Simulation summary

DFT-r2SCAN gives a Cu$_\text{i}$-Mg$_\text{Hf}$ pair in monoclinic hafnium dioxide (charge state -3) a Bader partial charge q on one hafnium atom lying 3.1 Å from the defect center of 2.46 e, a Bader charge of one O atom 3.2 Å from the defect center (lower value of the 2 types at that distance) of -1.40 e, a net Bader charge of one oxygen atom located 3.2 Å from the center of the defect, for the higher-valued of 2 kinds of site there of -1.31 e, a Bader partial charge q on one oxygen atom lying 3.3 Å from the defect center of -1.30 e, a Bader partial charge q on one hafnium atom lying 3.3 Å from the defect center of 2.60 e and a Bader partial charge q on one hafnium atom lying 3.6 Å from the defect center of 2.45 e.